According to r2SCAN, LiNbO3 (P-1) has a lowest Γ-point phonon frequency excluding acoustic modes (imaginary reported as negative) of 102.5 cm⁻¹, a mean high-frequency relative permittivity of 3.914 and a directionally averaged long-wavelength refractive index of 1.978. In experiments on LiNbO3 (R3c), the electronic permittivity is 4.5 (single crystal, at 1060 nm, square of refractive index at 1.06 um) and the refractive index is 2.2 (at 1550 nm).
According to HSE12s, Zr<sub>6</sub>NiGa<sub>2</sub> intermetallic (P-62m) has a lowest Γ-point phonon frequency excluding acoustic modes (imaginary reported as negative) of 112.0 cm⁻¹.
According to r2SCAN, the cadmium telluride CdTe (+1.5% uniaxial deformation along [110]) has a lowest Γ-point phonon frequency excluding acoustic modes (imaginary reported as negative) of 134.0 cm⁻¹.
According to Stillinger-Weber (force field), the cadmium mercury zinc sulfide CdHgZn<sub>2</sub>S<sub>4</sub> (Cm) has a lowest Γ-point phonon frequency excluding acoustic modes (imaginary reported as negative) of 71.87 cm⁻¹.
According to PBEsol, the gold aluminum sulfide AuAlS<sub>2</sub> (P2/c) (+2.25% uniaxial deformation along [001]) has a lowest Γ-point phonon frequency excluding acoustic modes (imaginary reported as negative) of 46.80 cm⁻¹.
According to optPBE-vdW, tetradymite-type Sb<sub>2</sub>SeTe<sub>2</sub> (sheared by +2.25% between the [1-100] and [0001] axes) has a lowest Γ-point phonon frequency excluding acoustic modes (imaginary reported as negative) of 41.25 cm⁻¹.
At the PBEsol level, VPbO2 (R-3m) shows a lowest Γ-point phonon frequency excluding acoustic modes (imaginary reported as negative) of 31.11 cm⁻¹.
At the r2SCAN level, the potassium sodium indium fluoride K<sub>2</sub>NaInF<sub>6</sub> (I4/m) (in the Rb<sub>2</sub>NaInF<sub>6</sub> lattice) shows a lowest Γ-point phonon frequency excluding acoustic modes (imaginary reported as negative) of -39.96 cm⁻¹.
According to PBEsol, ZnSc4P4S (R3m) has a lowest Γ-point phonon frequency excluding acoustic modes (imaginary reported as negative) of 13.36 cm⁻¹.
At the r2SCAN+rVV10 level, NbWSe<sub>2</sub>Te<sub>2</sub> (P3m1) shows a lowest Γ-point phonon frequency excluding acoustic modes (imaginary reported as negative) of 21.73 cm⁻¹.
According to PBEsol, the silver uranium oxide Ag<sub>3</sub>UO<sub>4</sub> (I4/mmm) has a lowest Γ-point phonon frequency excluding acoustic modes (imaginary reported as negative) of -39.59 cm⁻¹.
According to SevenNet-0 (machine-learned potential), Zr2Co2FeNi (C2/m) (on the lattice of Zr2Co2NiPd) has a lowest Γ-point phonon frequency excluding acoustic modes (imaginary reported as negative) of 74.55 cm⁻¹.